Computed values

low-density a-InGaZnO₄ (ρ = 5.24 g/cm³), 11 non-hydroxyl O atoms (those within 4 Å of the defect) at interstitial H (charge +1; as a hydroxyl; nearest metals Zn at 2.7 Å, Zn at 2.7 Å, Zn at 2.7 Å, Zn at 3.5 Å and In at 3.8 Å); r2SCAN (remark: not checked against measurements; a learned potential made the glass; without the cell's charged background, about 0.2 eV higher per unit of positive charge); mean initial-state O 1s core-level shift (CLS) in binding energy vs. the same atoms without the defect: 0.06 eV
amorphous mixed oxide of indium, gallium and zinc in the atomic proportions 2:1:1, 10 O atoms (those within 4 Å of the defect) at interstitial H (charge -1; as H on metal; nearest metals In at 1.8 Å, Zn at 2.0 Å, In at 2.8 Å, In at 2.9 Å and Ga at 2.9 Å); r2SCAN (remark: not checked against measurements; a learned potential made the glass; usually not the lowest form at this charge; without the cell's charged background, about 0.2 eV higher per unit of positive charge); mean initial-state O 1s core-level shift (CLS) in binding energy vs. the same atoms without the defect: -0.20 eV
amorphous mixed oxide of indium, gallium and zinc in the atomic proportions 3:1:2, 11 O atoms (those within 4 Å of the defect) at interstitial H (charge -1; as H on metal; nearest metals Zn at 1.7 Å, In at 1.9 Å, Ga at 2.4 Å, Zn at 3.2 Å and In at 3.3 Å); r2SCAN (remark: not checked against measurements; a learned potential made the glass; usually not the lowest form at this charge; without the cell's charged background, about 0.2 eV higher per unit of positive charge); mean initial-state O 1s core-level shift (CLS) in binding energy vs. the same atoms without the defect: -0.10 eV